Simulation summary

GeTa2MoO7(AsO4)2 [P2/c, #13]; r²SCAN+D4; V/N: 12.1 Å³ per atom